GFN1-xTB (tight binding) predicts that Ge₃C (P4̄m2) (remark: without LO-TO splitting) has a highest-frequency Γ mode without LO–TO splitting of 442 1/cm.
GGA-PBEsol gives SnSiO4 (C2/m) (remark: without LO-TO splitting) a highest-frequency Γ mode without LO–TO splitting of 1141 1/cm.
GGA-PBEsol predicts that HfZrN₂ (P4/mmm) (-0.8% isotropic strain within the (001) plane) (remark: without LO-TO splitting) has a highest-frequency Γ mode without LO–TO splitting of 541 1/cm.
rVV10 gives CdI2-type MgI₂ (-1.6% isotropic strain within the (0001) plane) (remark: without LO-TO splitting) a highest-frequency Γ mode without LO–TO splitting of 258 1/cm.
r²SCAN gives Ta₃Mo₃N₄ (P4mm) (remark: without LO-TO splitting) a highest-frequency Γ mode without LO–TO splitting of 613 1/cm.
PET-MAD-S 1.6 (machine-learned potential) predicts that B11 TiAg (-0.75% uniaxial strain parallel to [100]) (remark: without LO-TO splitting) has a highest-frequency Γ mode without LO–TO splitting of 307 1/cm.
GGA-PBEsol gives fluorite-type CoSi₂ (-3% equibiaxial strain in (001), other strain components zero) (remark: without LO-TO splitting) a highest-frequency Γ mode without LO–TO splitting of 395 1/cm.
revPBE predicts that TiCoNiAl (Pmmm) (remark: without LO-TO splitting) has a highest-frequency Γ mode without LO–TO splitting of 340 1/cm.
MACE-MPA-0+D3(BJ) (machine-learned potential) predicts that ScInGa₂O₆ (R3) (remark: without LO-TO splitting) has a highest-frequency Γ mode without LO–TO splitting of 631 1/cm.
MACE-MPA-0 (machine-learned potential) gives CaTiO₃ (R3m) (remark: without LO-TO splitting) a highest-frequency Γ mode without LO–TO splitting of 614 1/cm.
WC gives MgSnN₂ (P3m1) (remark: without LO-TO splitting) a highest-frequency Γ mode without LO–TO splitting of 660 1/cm.
GGA-PBEsol predicts that RhCuAl₂ (P4/mmm) (-1% isotropic strain within the (001) plane) (remark: without LO-TO splitting) has a highest-frequency Γ mode without LO–TO splitting of 366 1/cm.
GGA-PBEsol gives InBNAs (R3m) (remark: without LO-TO splitting) a highest-frequency Γ mode without LO–TO splitting of 942 1/cm.
PET-OMAD-S (machine-learned potential) gives Mg₄PI₅ (P6̄2m) (remark: without LO-TO splitting) a highest-frequency Γ mode without LO–TO splitting of 382 1/cm.
PET-OMat-S (machine-learned potential) predicts that ThCu₂Si₂ (I4/mmm) (remark: without LO-TO splitting) has a highest-frequency Γ mode without LO–TO splitting of 388 1/cm.
optB88-vdW predicts that NaYAsBr (P4/mmm) (-3% biaxial strain in the (001) plane) (remark: without LO-TO splitting) has a highest-frequency Γ mode without LO–TO splitting of 222 1/cm.